Computed values

Ga3NAs2 [No. 156], +1% strain along the [0001] axis, no transverse cell relaxation | PBE | N(E) within ~0.2 eV of EF: 0.108 states/eV per atom | E_strain: 0.930 meV per atom | uniaxial normal stress (compression negative): 1.596 GPa
RhPtAl2 intermetallic [No. 123] | r2SCAN | N(E) within ~0.2 eV of EF: 0.372 states/eV per atom | average vF: 6.226 10⁵ m/s